Calculations on La2ZnTiO6 in R-3 with r2SCAN+D3(BJ)-ATM (remark: without LO-TO splitting) yield a highest optical phonon frequency at Γ of 728 1/cm.